First-principles data

DD-PBE0 on HSE06 geometries gives Si replacing Ga neighboring H at an interstitial site in zincblende GaAs (charge +1, spin 1/2, about C3v symmetry, nucleus: As with 4 Ga at 2.43 to 2.46 Å, 3.66 Å from the atom with the most spin, mean of 3 alike) (remark: this charge is never the stable one) a C_Q(⁷⁵As) of -6.59 MHz and a Voronoi spin population of the atom of 0.022 electrons.